Simulation summary

1. BeZnSeTe in P3m1, trigonal: optB88-vdW (remark: doubtful) lowest optical phonon frequency at Γ (imaginary shown as negative) 59.67 cm⁻¹
2. Mg2SbBr in R-3m, rhombohedral: MACE-MPA-0 (machine-learned potential) lowest optical phonon frequency at Γ (imaginary shown as negative) -46.26 cm⁻¹